Calculated properties

compound & symmetry & system & functional & result \\
\hline
V4Nb3 & I4/mmm & - & DFT-r2SCAN & ρ 7.450 g/cm3; mean distance to the closest neighbouring atom 2.681 Å; cell length a 3.127 Å; lattice constant c 22.00 Å; mean V-site bond distance (CN = 8) 2.698 Å \\
CV2 & P-3m1 & +2% uniaxial deformation along [0001] & DFT (LDA) & density of states N(E) averaged over approximately E_F ± 0.2 eV 0.539 states/eV per atom; average electron speed at the Fermi level 2.018 10⁵ m/s \\
RbHgAlF6 & P312 & lattice parameters set to RbHgGaF6 values & DFT-r2SCAN & calculated band gap 3.80 eV \\
VMoPtNi & Pmmm & - & PET-OMat-S (machine-learned potential) & cell volume per atom 13.7 Å³/atom \\